BiTeI (bismuth tellurium iodide) (P3m1, No. 156)
functional: r2SCAN+D4
calculated band gap Eg of an isolated single layer: 1.86 eV

Hf₃N₃SeCl (R3m, No. 160)
functional: r2SCAN+rVV10
calculated band gap Eg of an isolated single layer: 1.21 eV

LiPO₂F₂ (lithium phosphorodifluoridate) (C2/m, No. 12)
functional: rev-vdW-DF2
calculated band gap Eg of an isolated single layer: 5.81 eV

Ge2Sb2Te4Se (P3m1)
functional: r2SCAN+D4
calculated band gap Eg of an isolated single layer: 0.66 eV

YAuCl₆ (C2, No. 5)
functional: r2SCAN+rVV10
calculated band gap Eg of an isolated single layer: 1.48 eV

CsRbO (R-3m, No. 166)
functional: r2SCAN+rVV10
calculated band gap Eg of an isolated single layer: 0.74 eV

Bi₂Ge₂PoTe₄ (R3m, No. 160)
functional: r2SCAN+D4
calculated band gap Eg of an isolated single layer: 0.62 eV

IrSeBr (C2/m, No. 12)
functional: r2SCAN+D4
calculated band gap Eg of an isolated single layer: 1.46 eV

orthorhombic PdSe2 (Pbca)
functional: r2SCAN+rVV10
calculated band gap Eg of an isolated single layer: 1.61 eV

NbTeCl (R3m, No. 160)
functional: r2SCAN+rVV10
calculated band gap Eg of an isolated single layer: 1.39 eV

Co3Ti3SbTe3 (R3m), orbitals: Co Sb Te Ti
functional: r2SCAN+rVV10
calculated band gap Eg of an isolated single layer: 0.30 eV

Sc₂CI₂ (R-3m, No. 166)
functional: r2SCAN+rVV10
calculated band gap Eg of an isolated single layer: 0.36 eV

Si₂O₃ClF (P3, No. 143)
functional: optB86b-vdW
calculated band gap Eg of an isolated single layer: 6.08 eV

LiGeI₃ (P3m1, No. 156)
functional: r2SCAN+D4
calculated band gap Eg of an isolated single layer: 1.86 eV

BaPbF₄ (P4/nmm, No. 129)
functional: rev-vdW-DF2
calculated band gap Eg of an isolated single layer: 4.25 eV

InCl (indium monochloride) (P4/nmm, No. 129)
functional: r2SCAN+rVV10
calculated band gap Eg of an isolated single layer: 3.26 eV

CdCl2-type cobaltous chloride
functional: r2SCAN+rVV10
calculated band gap Eg of an isolated single layer: 1.53 eV

PbSn₂IF₅ (Cm, No. 8)
functional: optB86b-vdW
calculated band gap Eg of an isolated single layer: 2.80 eV

TlOBr (Pmmn, No. 59), orbitals: Br O Tl
functional: r2SCAN+rVV10
calculated band gap Eg of an isolated single layer: 1.44 eV

RbKBr (P3m1, No. 156)
functional: r2SCAN+rVV10
calculated band gap Eg of an isolated single layer: 0.00 eV

GaSbTe (Pmc2₁, No. 26)
functional: rev-vdW-DF2
calculated band gap Eg of an isolated single layer: 1.41 eV